Calculated properties

| Crystal | Case | Functional | Remark | Lower limit of log10 of the uptake rate on oxidised Mo over that on SiO2 (150 °C) | Upper limit of log10 of the uptake rate on oxidised Mo over that on SiO2 (150 °C) |
|---|---|---|---|---|---|
| amorphous MoO3 with 4.1 OH per nm² (a model of molybdenum's native oxide) versus amorphous SiO2 with 4.1 OH per nm² | initial uptake of tricarbonyl(trimethylenemethane)ruthenium after the inhibitor acetic acid (100 Pa; a layer with a one-molecule gap in each cell wherever it stays), precursor at 10 Pa | transition-state theory on rev-vdW-DF2//r2SCAN+rVV10 (no better than guessing on published processes) | this method missed its lab check on sticking probabilities; first steps on ideal surfaces, not a film's selectivity; one patch of a glass that a learned potential made; the limits are for a further step that takes 1 s or no time; the reference surface relaxed to a lower form; the slab has a lower form; this approach missed its lab check on selectivity; uptake on oxidised Mo is rough | 1.4 | 4.8 |